DFT results

## monoclinic gallium oxide, interstitial C (C<sub>i</sub>), charge +3, spin 1/2, about Cs symmetry, nucleus: Ga with 6 O at 1.91 to 2.11 Å, 4.84 Å from the atom with the most spin, mean of 2 alike
r2SCAN on HSE06 geometries results
remark: this charge is never the stable one
⁶⁹Ga quadrupolar coupling constant C<sub>Q</sub>: 12.0 MHz
site spin magnetisation (Voronoi-cell integration): 0.002 electrons

## gallium nitride (GaN), N interstitial adjacent to a substitutional B impurity at the Ga site (N<sub>i</sub>–B<sub>Ga</sub>), charge 0, spin 1/2, about Cs symmetry, nucleus: Ga with 4 N at 1.91 to 1.95 Å, 3.64 Å from the atom with the most spin, mean of 2 alike
HSE results
⁶⁹Ga quadrupolar coupling constant C<sub>Q</sub>: -10.6 MHz
quadrupole asymmetry parameter: 0.63
site spin magnetisation (Voronoi-cell integration): 0.001 electrons
s-orbital spin population in the atom's PAW sphere: 0.001 electrons
spin-up minus spin-down p occupation in the atom's PAW sphere: 0.001 electrons

## IGZO (InGaZnO<sub>4</sub>) (space group #10), substitutional Pt impurity at the Ga site (Pt<sub>Ga</sub>), Ga and Zn ordered in rows, charge 0, spin 1/2, about Cs symmetry, nucleus: Ga with 5 O at 1.91 to 2.02 Å, 3.14 Å from the atom with the most spin
r2SCAN on HSE06 geometries results
⁶⁹Ga quadrupolar coupling constant C<sub>Q</sub>: 15.2 MHz
site spin magnetisation (Voronoi-cell integration): -0.002 electrons